DFT results

Compound & Symmetry & Case & Functional & Remark & Result \\
\hline
Nb$_2$Pt$_9$Al & P4/mmm, tetragonal & point defect Au$_\text{Pt}$ (site 3 of 4), substituted fraction x = 1/18 & TM & - & density of states within about 0.4 eV of the Fermi level 0.792 states/eV per atom \\
Sn3Te4 & R-3m & neutral Ne interstitial, 28-atom cell, Sn-rich & r²SCAN+rVV10 & - & defect formation energy 0.56 eV \\
KBaHgSb & F$\bar{4}$3m, cubic & - & r²SCAN+rVV10 & - & energy of formation -0.81 eV/atom \\
zinc tantalate (ZnTa$_2$O$_6$) & Imm2, orthorhombic & - & PBEsol & - & hole mass (harmonic mean over directions) 1.553 m_e; shear modulus (Hill average) 80.35 GPa; Young's modulus (Hill average) 210.6 GPa; Poisson's ratio (Hill average) 0.310; longitudinal speed of sound in a polycrystal 6.031 km/s \\
vanadyl molybdate (VMoO$_5$) & Cm, monoclinic & (010) face, t$_{film}$ = 3.7 Å & r2SCAN & - & largest spin moment on one atom 0.717 μB \\
KGeNO & Pca2$_1$, orthorhombic & - & HSE06 & - & volume 15.2 Å³/atom \\
Au$_2$Ga$_5$ (001) & C2/c, monoclinic & t$_{film}$ = 4.9 Å & PBEsol & - & work function 4.46 eV \\
HfAu$_5$Zn$_4$ & P4/mmm, tetragonal & - & PBEsol & - & density of states within about 0.4 eV of the Fermi level 0.384 states/eV per atom \\
Pt$_2$Sn$_3$ & P6$_3$/mmc, hexagonal & point defect Pb$_\text{Pt}$, with 25% lead & PBEsol & - & density of states within about 0.4 eV of the Fermi level 0.401 states/eV per atom \\
Hf$_2$Pd$_9$Sn & P4/mmm, tetragonal & point defect Ag$_\text{Pd}$ (site 1 of 4), substituted fraction x = 1/18 & HSE06 & - & density of states within about 0.4 eV of the Fermi level 0.212 states/eV per atom \\
La4Ti3O12 & R-3 & Hf substituting for Ti (site 2 of 2), 1 in 6 & r2SCAN & doubtful & substitution energy -0.59 eV \\
TaNb$_2$WC$_4$ (11$\bar{2}$0) & R3m, rhombohedral & t$_{film}$ = 6.3 Å & HSE06 & - & computed band gap 0.00 eV \\
CaMg2Cu2 & C2/m & neutral Mg-on-Cu antisite, 45-atom cell & r2SCAN & - & mean outward shift of the defect site's first shell of neighbours 0.137 Å; largest shift of a host atom 0.255 Å \\
CsTlCu$_2$Cl$_4$ & I222, orthorhombic & - & PET-OMAD-S+D3(BJ) (machine-learned potential) & doubtful: it relaxed to a cell whose proportions differ from the given one's by over 8% & energy of formation -0.96 eV/atom \\
V3W & Immm & - & r2SCAN & - & lattice constant a 3.043 Å; lattice constant b 4.307 Å; lattice constant c 8.525 Å; density 10.01 g/cm³; mean distance to the nearest neighbour 2.613 Å; mean distance from V to its 8 nearest neighbours 2.630 Å \\
W$_2$RuIr$_4$Cu (11$\bar{2}$0) & P3m1, trigonal & t$_{film}$ = 6.8 Å & r2SCAN & - & mean distance to the nearest neighbour 2.573 Å; distance between the film's outermost nuclei 5.451 Å; shortest distance between two atoms 2.470 Å \\